compound & symmetry & functional & n$_{a}$(589 nm) & real part of the refractive index for E ∥ b at 589 nm & refractive index along the c axis at 589 nm \\
\hline
CuMo$_{3}$O$_{10}$·H$_{2}$O & #62 & r2SCAN shifted to the HSE06 gap & 2.18 & 2.10 & 2.13 \\